Interstitial Nb in MoP [P-6m2] was studied in optB86b-vdW on r²SCAN geometries (remark: not checked against measurements; it pushes an atom of Mo off its site), where its solution energy of Nb relative to bulk Nb equals 6.54 eV.
Interstitial Cl in IrO2 [P42/mnm] (most stable site, Cl taken from HCl with release of H2) was studied in RPBE on rescaled r²SCAN geometries (remark: not checked against measurements), where its solution energy without ZPE correction equals 7.11 eV and its dissolution energy with r2SCAN zero-point correction equals 7.13 eV.
Within r²SCAN, an antimony substitutional on silicon in ZrSi₂ [Cmcm] (lowest-energy inequivalent site) (remark: not checked against measurements) is found to have a Sb impurity formation energy, referenced to bulk Sb and bulk Si of 0.81 eV.
an additional Pt atom in F-doped silica glass (SiOF) with 7% F (charge state -1, E_F at midgap, averaged over the lowest-energy site of each cell) was studied in DD-PBE0 on r²SCAN geometries (remark: not checked against measurements; the glass is a bond-switching model), where its incorporation energy relative to an isolated Pt atom equals 1.62 eV.
Within r²SCAN, a rhenium substitutional on iridium in IrSi [Pnma] (chemical-potential range limited by precipitation of the pure elements or by vacancies forming spontaneously, without other compounds as competing phases) (remark: not checked against measurements) is found to have a defect formation energy of dissolved Re, Ir-rich chemical potentials, bulk Re reference of 1.46 eV and a defect formation energy of dissolved Re, Si-rich chemical potentials, bulk Re reference of 0.00 eV.
Within r²SCAN, Br bound to the N vacancy in TaN [P6̄m2] (Br adjacent to 6 Ta and 8 N, including the cost of creating the N vacancy, relative to gas-phase Br₂ and pure nitrogen) (remark: not checked against measurements) is found to have a solution energy without ZPE correction of 8.37 eV and a zero-point-corrected energy of solution ΔE_sol of 8.43 eV.
Within PBEsol on r²SCAN geometries, a magnesium substitutional on aluminum in RhAl [Pm3̄m] (remark: not checked against measurements) is found to have a Mg impurity formation energy, referenced to bulk Mg and bulk Al of 0.60 eV.
N bound to the Al vacancy in V₂AlC [P6₃/mmc] (N with 2 Al and 2 V neighbors, incl. Al vacancy formation, μ_N from NH₃ with H₂ as product, μ_Al from pure Al) was studied in r²SCAN+rVV10 on rescaled r²SCAN geometries (remark: not checked against measurements), where its solution energy without ZPE correction equals 2.98 eV and its dissolution energy with r2SCAN zero-point correction equals 2.55 eV.